Simulation summary

Task: estimate the transition-state theory on rev-vdW-DF2//r2SCAN+rVV10 result for bis(cyclopentadienyl)ruthenium adsorbed on a full inhibitor layer of 3-hexyne (bound by hexyne → C6H9* + ½ H2; 3.2 per nm²), less one molecule per cell, on bare ruthenium(0001) (1.57 nm² supercell) (remark: not checked against measurements; with estimated vibrations).
Answer: molecular desorption activation energy from the local Arrhenius slope at 250 °C 0.34 eV, log10 of the molecular desorption rate constant in s⁻¹ at 150 °C 12.2 and log10 of the molecular desorption rate constant in s⁻¹ at 250 °C 13.0

Task: estimate the transition-state theory on HSE06-D3(BJ)//r2SCAN+rVV10 result for isopropoxodimethylaluminium adsorbed on amorphous SiO2 with 4.1 OH per nm² (1.45 nm² cell) (remark: not checked against measurements; one patch of a glass that a learned potential made; the reference surface relaxed to a lower form; the slab has a lower form).
Answer: molecular desorption activation energy from the local Arrhenius slope at 250 °C 1.76 eV, log10 of the molecular desorption rate constant in s⁻¹ at 150 °C -0.4, log10 of the molecular desorption rate constant in s⁻¹ at 250 °C 3.6, log10 of the molecular desorption rate constant in s⁻¹ at 350 °C 6.3 and log10 of the molecular desorption rate constant in s⁻¹ at 450 °C 8.3